Calculations on the reaction Ni(cyclo[C(CHCH3)CHCHCHCH])(EtCp)* → Ni(EtCp)* + cyclo[C(CHCH3)CHCHCHCH]* on Ni/Si-terminated NiSi(010) (axes b < a < c) with harmonic transition-state theory on optB88-vdW//rev-vdW-DF2 (remark: the same calculation in rev-vdW-DF2 missed its lab check on barriers; the surface itself rearranges) yield a log10 of the backward rate constant in s⁻¹ (300 °C, per site at unit coverages) of -1.8.

With harmonic transition-state theory on RPBE//rev-vdW-DF2, we obtain for the reaction Si3H8* → SiH3SiHSiH3* + H* on Si-terminated MnP-type RhSi(011) (axes b < a < c) precovered with 4.4 PF3 per nm² (surface cell area 1.58 nm²) (remark: an adsorbed state may be short-lived) a log10 of the backward rate constant in s⁻¹ (300 °C, per site at unit coverages) of 10.9.

With harmonic transition-state theory on optB88-vdW//rev-vdW-DF2, we obtain for the reaction BH2OC(CF3)(CHC(CF3)(O))* → BHOC(CF3)(CHC(CF3)(O))* + H* on Ir(211) (remark: the same calculation in rev-vdW-DF2 missed its lab check on barriers; the barrier may be far too high, as the path may not begin at the reactant's lowest pose) a log10 of the backward rate constant in s⁻¹ (300 °C, per site at unit coverages) of 4.1.

Calculations on the elementary step Si3H8* + * → SiH3SiH2* + SiH3* on Si-terminated Mo5Si3(110) with harmonic transition-state theory on rev-vdW-DF2 (remark: this method missed its lab check on barriers; it probably has a faster way to split; only an estimate, as no saddle converged; a reactant or product has no intact minimum) yield a log10 of the backward rate constant in s⁻¹ (300 °C, per site at unit coverages) of -2.2.

Calculations on the reaction SiH3CH3* → SiH2CH3* + H* on Si-terminated NbSi2(10-12) precovered with 7.8 CH3 per nm² (1.53 nm² cell) with harmonic transition-state theory on rev-vdW-DF2 (remark: this method missed its lab check on clean surfaces' barriers; the surface itself rearranges; the layer rearranges into a higher form than its reference, and a lower one may exist; an adsorbed state may be short-lived; the barrier may be far too high, as the path may not begin at the reactant's lowest pose; may include a further rebuilding of the surface) yield a log10 of the backward rate constant in s⁻¹ (300 °C, per site at unit coverages) of 7.8.

With harmonic transition-state theory on r2SCAN+rVV10//rev-vdW-DF2, we obtain for the reaction Ni(tmeda)Cl* + Al(C2H5)3Cl* → Ni(tmeda)(C2H5)Cl* + Al(C2H5)2Cl* on Al-terminated Ni2Al3(10-11) (tmeda: tetramethylethylenediamine) (remark: the same calculation in rev-vdW-DF2 missed its lab check on barriers; a bond is so stretched that an adsorbate may be little more than its pieces; a pose with a barely broken bond is lower; the path may rise further; only an estimate, as no saddle converged) a log10 of the backward rate constant in s⁻¹ (300 °C, per site at unit coverages) of 9.2.

With harmonic transition-state theory on RPBE//rev-vdW-DF2, we obtain for the reaction Co(CO)3(NO)* + O* → Co(CO)2(NO)* + CO2* on Co(0001) (remark: a ligand is bound by another atom than usual; the path's real top is probably higher; only an estimate, as no saddle converged) a log10 of the backward rate constant in s⁻¹ (300 °C, per site at unit coverages) of 2.9.

Calculations on the reaction NiCl2* → NiCl* + Cl* on Al/Ni-terminated NiAl(110) precovered with 3.2 CH3CH(CH2)CH3 per nm² (0.94 nm² cell) with harmonic transition-state theory on RPBE//rev-vdW-DF2 yield a log10 of the backward rate constant in s⁻¹ (300 °C, per site at unit coverages) of 5.8.

With harmonic transition-state theory on optB88-vdW//rev-vdW-DF2, we obtain for the reaction of adsorbed Si3H8 with adsorbed chlorine to form adsorbed SiH3SiH2SiH2 and adsorbed HCl on Co/Si-terminated CoSi(100) carrying 8.5 preadsorbed Cl atoms per nm² (surface cell area 1.17 nm²) (remark: the same calculation in rev-vdW-DF2 missed its lab check on clean surfaces' barriers; the surface itself rearranges; the layer rearranges into a higher form than its reference, and a lower one may exist; the barrier may be too high, as the path starts above the reactants' lowest state) a log10 of the backward rate constant in s⁻¹ (300 °C, per site at unit coverages) of -4.3.

Calculations on W(CO)4* → W(CO)3* + CO* on W(110) with harmonic transition-state theory on optB88-vdW//rev-vdW-DF2 (remark: the same calculation in rev-vdW-DF2 missed its lab check on barriers) yield a log10 of the backward rate constant in s⁻¹ (300 °C, per site at unit coverages) of 5.1.

With harmonic transition-state theory on RPBE//rev-vdW-DF2, we obtain for the SiH2Cl2* → SiH2Cl* + Cl* step on CoSi2(111) with Si termination and 3.4 EtCp per nm² preadsorbed (surface cell area 1.49 nm²) (remark: the layer rearranges into a lower form than its reference; the layer has a lower arrangement that the search missed; only an estimate, as no saddle converged) a log10 of the backward rate constant in s⁻¹ (300 °C, per site at unit coverages) of 2.4.

With harmonic transition-state theory on r2SCAN+rVV10//rev-vdW-DF2, we obtain for the reaction ZrCp2Cl2* + AlI3* → ZrCp2Cl* + AlClI3* on Al-terminated D023-ZrAl3(110) (remark: the same calculation in rev-vdW-DF2 missed its lab check on barriers; only an estimate, as no saddle converged; further bonds break past the saddle) a log10 of the backward rate constant in s⁻¹ (300 °C, per site at unit coverages) of 13.1.

Calculations on the reaction Ru(dmpd)2* → Ru(CH3C(CH2)CC(CH2)CH3)(dmpd)* + H* on Ru(10-11) (dmpd: 2,4-dimethylpentadienyl) with harmonic transition-state theory on optB88-vdW//rev-vdW-DF2 (remark: the same calculation in rev-vdW-DF2 missed its lab check on barriers; close to its periodic image, so may depend on the cell's size; the barrier may be far too high, as the path may not begin at the reactant's lowest pose) yield a log10 of the backward rate constant in s⁻¹ (300 °C, per site at unit coverages) of -23.6.

Calculations on splitting of Ir(CH2CHCH)* into Ir* and CH2CHCH* on Al/Ir-terminated IrAl(110) precovered by 5.9 Al(CH3) per square nanometre (surface cell area 1.02 nm²) with harmonic transition-state theory on RPBE//rev-vdW-DF2 (remark: the saddle is mainly another motion than the bond's breaking) yield a log10 of the backward rate constant in s⁻¹ (300 °C, per site at unit coverages) of 1.6.

With harmonic transition-state theory on RPBE//rev-vdW-DF2, we obtain for the reaction Al(CH3)* → Al* + CH3* on Al/Rh-terminated RhAl(110) precovered with 4.0 Cl per nm² (surface cell area 1.01 nm²) (remark: the layer rearranges into a higher form than its reference, and a lower one may exist; an adsorbed state may be short-lived; the barrier may be too high, as the path starts above the reactants' lowest state) a log10 of the backward rate constant in s⁻¹ (300 °C, per site at unit coverages) of 8.7.

With harmonic transition-state theory on RPBE//rev-vdW-DF2, we obtain for the dissociation of adsorbed SiCl3F into adsorbed SiCl3 and adsorbed F on the Si-terminated (021) surface of ZrSi2 (c < a < b setting) (remark: a lower path, on which other bonds change too, may exist; DFT didn't follow the whole path) a log10 of the backward rate constant in s⁻¹ (300 °C, per site at unit coverages) of -2.6 and a log10 of the reaction probability per collision from the gas (300 °C) of -16.4.

Calculations on the reaction CH3CH2I* → CH3CHI* + H* on Rh(111) precovered with 2.5 Me-amd per nm² (1.57 nm² cell, Me-amd: N,N'-dimethylacetamidinate) with harmonic transition-state theory on RPBE//rev-vdW-DF2 (remark: the barrier may be too high, as the path starts above the reactants' lowest state) yield a log10 of the backward rate constant in s⁻¹ (300 °C, per site at unit coverages) of 10.0.

With harmonic transition-state theory on optB88-vdW//rev-vdW-DF2, we obtain for *N2H4 + *CH3O → *CH3OH + *NH2NH on the mixed Hf/N-terminated HfN(100) surface (remark: the same calculation in rev-vdW-DF2 missed its lab check on barriers) a log10 of the backward rate constant in s⁻¹ (300 °C, per site at unit coverages) of 12.4.

Calculations on the elementary step cyclo[CH(SiI3)CHCHCHCH]* → C5H5* + SiI3* on hexagonal MoSi2(10-11) (Si termination) with harmonic transition-state theory on r2SCAN+rVV10//rev-vdW-DF2 (remark: the same calculation in rev-vdW-DF2 missed its lab check on barriers; the surface itself rearranges; an adsorbate has partly split) yield a log10 of the backward rate constant in s⁻¹ (300 °C, per site at unit coverages) of -4.0.

With harmonic transition-state theory on RPBE//rev-vdW-DF2, we obtain for the reaction CH3CH2I* → CH2CH2I* + H* on Mo(110) precovered with 2.3 (Cp) per nm² (1.75 nm² cell) (remark: an adsorbed state may be short-lived; the saddle is mainly another motion than the bond's breaking; further bonds break past the saddle) a log10 of the backward rate constant in s⁻¹ (300 °C, per site at unit coverages) of 13.0.

With harmonic transition-state theory on r2SCAN+rVV10//rev-vdW-DF2, we obtain for the reaction ScI* + H* → Sc* + HI* on Sc/Si-terminated ScSi(010) (axes c < a < b) (remark: the same calculation in rev-vdW-DF2 missed its lab check on barriers; the saddle is mainly another motion than the bond's breaking) a log10 of the backward rate constant in s⁻¹ (300 °C, per site at unit coverages) of 12.9.

With harmonic transition-state theory on RPBE//rev-vdW-DF2, we obtain for the reaction H2* → 2 H* on Si-terminated tetragonal WSi2(112) precovered with 9.6 N per nm² (surface cell area 1.24 nm²) (remark: the surface itself rearranges; the layer has a lower arrangement that the search missed; counts from the reactant's rearranged layer; the top may be too high, as its layer is in a higher form than the reactant's; may include a further rebuilding of the surface) a log10 of the backward rate constant in s⁻¹ (300 °C, per site at unit coverages) of -21.2.

With harmonic transition-state theory on optB88-vdW//rev-vdW-DF2, we obtain for the reaction BC* → B* + C* on Al/Co-terminated CoAl(110) (remark: the same calculation in rev-vdW-DF2 missed its lab check on barriers; the saddle has no imaginary mode on a rigid slab) a log10 of the backward rate constant in s⁻¹ (300 °C, per site at unit coverages) of 0.0.

With harmonic transition-state theory on r2SCAN+rVV10//rev-vdW-DF2, we obtain for the surface reaction SiH2I2* → SiH2I* + I* on silicon-terminated TaSi2(10-12) precovered with 3.9 N(CH3)2/nm² (surface cell area 1.53 nm²) (remark: the same calculation in rev-vdW-DF2 missed its lab check on clean surfaces' barriers; the surface itself rearranges; the layer rearranges into a higher form than its reference, and a lower one may exist; an adsorbed state may be short-lived; only an estimate, as no saddle converged) a log10 of the backward rate constant in s⁻¹ (300 °C, per site at unit coverages) of -1.6.